Simulation summary

According to r2SCAN with semicore states, an O atom (bonded to 1 In and 2 Ga at 1.81 to 2.10 Å) in low-density a-InGaZnO4 (ρ = 5.24 g/cm³) (quenched, defect-free, sample ID 7) (remark: such values missed their lab check; a learned potential made the glass) has an oxygen-17 quadrupolar coupling C_Q of 4.54 MHz.
At the HSE06 on r2SCAN geometries level, an O atom (bonded to 3 Ga; 2.72 Å from the defect) at an O vacancy holding two H (charge 0; as two H on metals; the missing O was bonded to 1 In and 2 Ga; nearest metals Ga at 1.9 Å, Ga at 2.0 Å, In at 2.2 Å, In at 3.2 Å and Ga at 3.2 Å) in amorphous indium-gallium oxide (1:1 In:Ga) (remark: such values missed their lab check; a learned potential made the glass) shows an oxygen-17 quadrupolar coupling C_Q of 4.53 MHz.
At the r2SCAN with semicore states level, an O atom (bonded to 2 In and 2 Zn at 1.97 to 2.27 Å) in amorphous In-Zn oxide (In:Zn = 2:1) (defect-free, quenched sample 1) (remark: such values missed their lab check; a learned potential made the glass) shows an oxygen-17 quadrupolar coupling C_Q of 2.23 MHz.
According to LAK on r2SCAN geometries, an O atom (bonded to 1 In and 3 Zn; 2.68 Å from the defect) at an O vacancy holding one H (charge +1; as H on metal; the missing O was bonded to 1 Ga and 3 Zn; nearest metals Ga at 1.7 Å, Zn at 2.1 Å, Zn at 2.1 Å, Zn at 2.3 Å and Ga at 3.0 Å) in In-Ga-Zn oxide (amorphous, 1:3:2 metal atomic ratio) (remark: such values missed their lab check; a learned potential made the glass; the sign means little, as η is near 1) has an oxygen-17 quadrupolar coupling C_Q of -2.22 MHz.
According to LAK on r2SCAN geometries, an O atom (bonded to 1 Ga and 2 Zn; 3.19 Å from the defect) at interstitial H (charge +1; as a hydroxyl; nearest metals Ga at 2.4 Å, Zn at 2.5 Å, Zn at 2.6 Å, Zn at 3.1 Å and Ga at 3.2 Å) in In-Ga-Zn oxide (amorphous, 5:1:3 metal atomic ratio) (remark: such values missed their lab check; a learned potential made the glass; includes a lasting rearrangement of the glass) has an oxygen-17 quadrupolar coupling C_Q of 4.56 MHz.
At the r2SCAN meta-GGA level, an O atom (bonded to 3 In and 1 Zn; 3.05 Å from the defect) at an O vacancy holding two H (charge 0; as two H on metals; the missing O was bonded to 1 In, 1 Ga and 2 Zn; nearest metals Zn at 1.9 Å, Ga at 1.9 Å, Zn at 2.2 Å, In at 2.8 Å and Ga at 3.4 Å) in In-Ga-Zn oxide (amorphous, 3:1:2 metal atomic ratio) (remark: such values missed their lab check; a learned potential made the glass) shows an oxygen-17 quadrupolar coupling C_Q of 4.06 MHz and an asymmetry parameter η of the electric field gradient tensor of 0.20.
At the r2SCAN meta-GGA level, an O atom (bonded to 2 In and 1 Ga; 3.35 Å from the defect) at interstitial H (charge +1; as a hydroxyl; nearest metals Ga at 2.3 Å, Ga at 2.4 Å, Ga at 2.6 Å, Zn at 2.7 Å and In at 2.7 Å) in amorphous In-Ga-Zn oxide (In:Ga:Zn = 2:2:1) (remark: such values missed their lab check; a learned potential made the glass) shows an oxygen-17 quadrupolar coupling C_Q of 4.73 MHz and an asymmetry parameter η of the electric field gradient tensor of 0.31.
At the r2SCAN meta-GGA level, an O atom (bonded to 3 In and 1 Zn; 2.93 Å from the defect) at interstitial H (charge -1; as H on metal; nearest metals In at 1.8 Å, In at 1.9 Å, Zn at 3.1 Å, In at 3.3 Å and Ga at 3.3 Å) in In-Ga-Zn oxide (amorphous, 4:1:1 metal atomic ratio) (remark: such values missed their lab check; a learned potential made the glass; usually not the lowest form at this charge) shows an oxygen-17 quadrupolar coupling C_Q of 3.23 MHz and an asymmetry parameter η of the electric field gradient tensor of 0.81.
According to HSE06 on r2SCAN geometries, an O atom (bonded to 3 Ga; 3.45 Å from the defect) at interstitial H (charge -1; as a hydroxyl; nearest metals Ga at 2.6 Å, Zn at 2.7 Å, Ga at 3.1 Å, Ga at 3.2 Å and Ga at 3.3 Å) in amorphous Ga-Zn oxide (Ga:Zn = 5:1) (remark: such values missed their lab check; a learned potential made the glass; metals trap two of the electrons, and in HSE06 such forms are almost never as stable as charge +1; includes a lasting rearrangement of the glass) has an oxygen-17 quadrupolar coupling C_Q of 5.79 MHz.
According to HSE06 on r2SCAN geometries, an O atom (bonded to 2 In and 2 Zn at 2.07 to 2.18 Å) in amorphous indium-zinc oxide (1:1 In:Zn) (quenched, defect-free, sample ID 4) (remark: such values missed their lab check; a learned potential made the glass) has an oxygen-17 quadrupolar coupling C_Q of -3.67 MHz.
According to LAK on r2SCAN geometries, an O atom (bonded to 3 Ga; 2.80 Å from the defect) at interstitial H (charge +1; as a hydroxyl; nearest metals Ga at 2.3 Å, Ga at 2.6 Å, Ga at 2.7 Å, Ga at 2.8 Å and Ga at 2.9 Å) in amorphous Ga2O3 (remark: such values missed their lab check; a learned potential made the glass; includes a lasting rearrangement of the glass) has an oxygen-17 quadrupolar coupling C_Q of 5.97 MHz.
According to r2SCAN meta-GGA, an O atom (bonded to 2 In and 2 Zn at 1.95 to 2.27 Å) in In-Ga-Zn oxide (amorphous, 5:1:6 metal atomic ratio) (quenched, defect-free, sample ID 1) (remark: such values missed their lab check; a learned potential made the glass) has an oxygen-17 quadrupolar coupling C_Q of 1.19 MHz and an asymmetry parameter η of the electric field gradient tensor of 0.36.